First-principles data

When orthorhombic MnFe₅Pd₂ [Pmmm] ((001)-plane biaxial strain: +2%) is calculated with r2SCAN, the unit-cell edge length a is 4.217 Å, the unit-cell parameter b is 4.274 Å, the lattice parameter c is 5.932 Å, the mass per unit volume is 8.496 g/cm³, the mean nearest-neighbour distance is 2.561 Å and the smallest first-neighbour distance of iron is 2.533 Å. We ran HSE06 on trigonal In₂Al₄As₅Sb [P3m1] and found that its unit-cell edge length a is 4.160 Å, its lattice parameter c is 20.57 Å, its mass per unit volume is 4.493 g/cm³, its mean nearest-neighbour distance is 2.509 Å, its smallest first-neighbour distance of arsenic is 2.458 Å and its distance from arsenic to the furthest atom in its first coordination sphere is 2.646 Å.